WO3 (space group P2_1/c), Zn dopant on a W site (ZnW)
functional: r2SCAN
remark: this charge state isn't settled
shortest Zn–O separation, defect charge -4: 1.98 Å
Δr(Zn) from the lattice site, q = -4: 0.06 Å